DFT results

When cyclo[C(CC)CHCHC(CH)CHCH]* + O* → cyclo[C(C)CHCHC(CC)CHCH]* + OH* on Ru(0001) is calculated with r2SCAN+rVV10//rev-vdW-DF2 (remark: the same calculation in rev-vdW-DF2 missed its lab check), the transition-state energy relative to the separately adsorbed reactants is 1.66 eV.
When an indium–oxygen divacancy (Vac_In–Vac_O) in monoclinic InGaZnO4 (space group #10) (with its cations ordered, on the In site with 6 O neighbours at a mean 2.19 Å and the O site with 3 In + 1 Zn neighbours at a mean 2.12 Å, net spin 1 μB at charge +2 and 2 μB at charge +1, in a metastable form at charge +2) is calculated with HSE06 hybrid DFT (remark: may be a broken-symmetry spin state; one charge is never the lowest (negative U); one charge would lose its carrier to a band; from an extrapolated curve; such values missed their lab check), the relaxation energy in charge state +2, from the equilibrium geometry of charge state +1 is 0.69 eV and the dimensionless Huang–Rhys coupling constant S for the defect relaxing in charge state +2 from its charge +1 geometry is 22.